Within a photovoltaic cell's simulation (drift-diffusion, with HSE06's gap and AMSET on r2SCAN's bands), Ag2HgSiTeS3 in Cm is found to have a power conversion efficiency under 520 nm laser illumination of 20.1 %, a FF under 520 nm laser irradiation of 77 %, a short-circuit responsivity under a 520 nm laser of 375 mA/W and a Voc (520 nm laser) of 0.69 V.